Simulation summary

At the PET-MAD-S 1.6 (machine-learned potential) level, rhombohedral GaAl3P2Sb2 in R3m (sheared by +3.6% between the [11-20] and [1-100] axes) shows an E_strained − E_unstrained of 3.726 meV per atom and a shearing stress of 1.311 GPa. At the PBEsol level, YMoN3 in Ama2 (-1.5% biaxial strain in the (010) plane) shows an E_strained − E_unstrained of 4.921 meV per atom and an average in-plane stress (tensile positive) of -3.662 GPa. At the PBEsol level, tetragonal TiAu4 in I4/m ((110) biaxial strain, ε∥ = +2.4%, ε⊥ = 0) shows an E_strained − E_unstrained of 21.21 meV per atom and an average in-plane stress (tensile positive) of 7.965 GPa. At the WC level, tetragonal ordered Ge0.125Si0.875 in P-4m2 (-1.5% [001] uniaxial strain) shows an E_strained − E_unstrained of 1.667 meV per atom and a σ (uniaxial, tension positive) of -1.715 GPa. At the mBEEF level, beta-cristobalite silicon dioxide in I-42d (+1% [110] uniaxial strain) shows an E_strained − E_unstrained of 0.096 meV per atom and a σ (uniaxial, tension positive) of 0.574 GPa. At the SevenNet-l3i5 (machine-learned potential) level, FeB-type titanium monosilicide in Pnma ((001) biaxial strain, ε = +0.5%) shows an E_strained − E_unstrained of 0.669 meV per atom and an average in-plane stress (tensile positive) of 1.434 GPa. According to AM05, chalcopyrite zinc silicon diphosphide in I-42d (-2% [110] uniaxial strain) has an E_strained − E_unstrained of 3.518 meV per atom and a σ (uniaxial, tension positive) of -2.955 GPa. According to r²SCAN, SrHfO3 in Cmcm (-1% biaxial strain in the (001) plane) has an E_strained − E_unstrained of 2.552 meV per atom and an average in-plane stress (tensile positive) of -3.013 GPa. According to PBEsol, rhombohedral cadmium carbodiimide in R-3m (-0.75% [1-100] uniaxial strain) has an E_strained − E_unstrained of 0.216 meV per atom and a σ (uniaxial, tension positive) of -0.611 GPa. At the MACE-MPA-0+D3(BJ) (machine-learned potential) level, rhombohedral KMg4Sb3 in R-3m ((0001) biaxial strain, ε = +1%) shows an E_strained − E_unstrained of 1.323 meV per atom and an average in-plane stress (tensile positive) of 0.719 GPa. At the PBEsol level, tetragonal HfThCl8 in I-4m2 ((110) biaxial strain, ε = +0.5%) shows an E_strained − E_unstrained of 0.201 meV per atom and an average in-plane stress (tensile positive) of 0.261 GPa. At the PET-OMAD-S (machine-learned potential) level, hexagonal ordered Si0.5Sn0.5 in P-6m2 ((0001) biaxial strain, ε∥ = +2%, ε⊥ = 0) shows an E_strained − E_unstrained of 8.980 meV per atom and an average in-plane stress (tensile positive) of 2.561 GPa.